| formula | symmetry | system | functional | remark | result | expt. |
|---|---|---|---|---|---|---|
| chalcopyrite CuAlTe₂ | - | +1.5% (100) biaxial strain | hybrid DFT (HSE06) | - | theoretical minimum direct energy gap 2.144 eV; energy difference ΔE with respect to the unstrained lattice 2.724 meV atom⁻¹; mean in-plane stress (negative in compression) 1.035 GPa | unstrained CuAlTe2 (chalcopyrite, I-42d): band gap 2.06 eV (300 K) |
| CaTc₂O₈ | P3̄m1, no. 164 | - | r2SCAN+D3(BJ) | doubtful; without LO-TO splitting | highest optical phonon frequency at Γ 987 cm^-1 | - |